Calculated properties

formula; symmetry; functional; result
Zn4CdMg3Te8; P3m1; PET-OMAD-S (machine-learned potential); "elastic constant C44 13.12 GPa; Poisson's ratio (Hill average) 0.327; longitudinal speed of sound in a polycrystal 3.547 km/s; transverse speed of sound in a polycrystal 1.800 km/s; elastic Debye temperature 191.8 K"
ZrNiCuAl; F-43m; DFT-PBEsol; "elastic constant C44 62.70 GPa; Poisson's ratio (Hill average) 0.348; longitudinal speed of sound in a polycrystal 5.646 km/s; transverse speed of sound in a polycrystal 2.722 km/s; elastic Debye temperature 375.6 K"
HgK2SiSe4; I-42m; PET-MAD-S 1.6 (machine-learned potential); "elastic constant C44 8.77 GPa; Poisson's ratio (Hill average) 0.281; longitudinal speed of sound in a polycrystal 2.896 km/s; transverse speed of sound in a polycrystal 1.598 km/s; elastic Debye temperature 175.6 K"
GaCuMn; P63/mmc; SevenNet-l3i5 (machine-learned potential); "elastic constant C44 33.49 GPa; Poisson's ratio (Hill average) 0.291; longitudinal speed of sound in a polycrystal 4.155 km/s; transverse speed of sound in a polycrystal 2.256 km/s; elastic Debye temperature 312.8 K"
Zn2Cd2BeTe5; R3m; PET-OMat-S (machine-learned potential); "elastic constant C44 15.93 GPa; Poisson's ratio (Hill average) 0.306; longitudinal speed of sound in a polycrystal 3.437 km/s; transverse speed of sound in a polycrystal 1.818 km/s; elastic Debye temperature 193.1 K"
RbBC; P63/mmc; PET-MAD-S 1.6 (machine-learned potential); "elastic constant C44 51.71 GPa; Poisson's ratio (Hill average) 0.164; longitudinal speed of sound in a polycrystal 7.426 km/s; transverse speed of sound in a polycrystal 4.707 km/s; elastic Debye temperature 659.8 K"
LaAgGa2Al; I-4m2; PET-OMat-S (machine-learned potential); "elastic constant C44 51.01 GPa; Poisson's ratio (Hill average) 0.254; longitudinal speed of sound in a polycrystal 4.477 km/s; transverse speed of sound in a polycrystal 2.571 km/s; elastic Debye temperature 309.1 K"
CuIr2Pt; P4/mmm; PET-OMat-S (machine-learned potential); "elastic constant C44 141.3 GPa; Poisson's ratio (Hill average) 0.308; longitudinal speed of sound in a polycrystal 4.533 km/s; transverse speed of sound in a polycrystal 2.389 km/s; elastic Debye temperature 328.6 K"
Sc2GeTe; R3m; PET-MAD-S 1.6 (machine-learned potential); "elastic constant C44 41.51 GPa; Poisson's ratio (Hill average) 0.246; longitudinal speed of sound in a polycrystal 4.706 km/s; transverse speed of sound in a polycrystal 2.730 km/s; elastic Debye temperature 314.5 K"
Ta4Ru3; P6/mmm; PET-OMat-S (machine-learned potential); "elastic constant C44 36.84 GPa; Poisson's ratio (Hill average) 0.355; longitudinal speed of sound in a polycrystal 4.630 km/s; transverse speed of sound in a polycrystal 2.197 km/s; elastic Debye temperature 288.6 K"
GeSi7C8; P-4m2; PET-OMAD-S+D3(BJ) (machine-learned potential); "elastic constant C44 219.8 GPa; Poisson's ratio (Hill average) 0.188; Vickers hardness (empirical estimate) 25.66 GPa; longitudinal speed of sound in a polycrystal 10.98 km/s; transverse speed of sound in a polycrystal 6.809 km/s; elastic Debye temperature 1026 K"
PtAg2Zn3; P4/mmm; PET-MAD-S 1.6 (machine-learned potential); "elastic constant C44 51.71 GPa; Poisson's ratio (Hill average) 0.343; longitudinal speed of sound in a polycrystal 3.674 km/s; transverse speed of sound in a polycrystal 1.798 km/s; elastic Debye temperature 242.9 K"
PbBe2SiP4; I-4; PET-OMat-S (machine-learned potential); "elastic constant C44 57.82 GPa; Poisson's ratio (Hill average) 0.235; longitudinal speed of sound in a polycrystal 5.798 km/s; transverse speed of sound in a polycrystal 3.411 km/s; elastic Debye temperature 422.5 K"
W2VN3; R32; PET-MAD-S 1.6 (machine-learned potential); "elastic constant C44 123.4 GPa; Poisson's ratio (Hill average) 0.303; longitudinal speed of sound in a polycrystal 6.329 km/s; transverse speed of sound in a polycrystal 3.367 km/s; elastic Debye temperature 525.8 K"
MgSb2O6; P-31m; SevenNet-0 (machine-learned potential); "elastic constant C44 48.49 GPa; Poisson's ratio (Hill average) 0.264; longitudinal speed of sound in a polycrystal 5.742 km/s; transverse speed of sound in a polycrystal 3.251 km/s; elastic Debye temperature 470.1 K"
Ta2Mo3; I4/mmm; SevenNet-0 (machine-learned potential); "elastic constant C44 41.64 GPa; Poisson's ratio (Hill average) 0.416; longitudinal speed of sound in a polycrystal 4.747 km/s; transverse speed of sound in a polycrystal 1.804 km/s; elastic Debye temperature 238.0 K"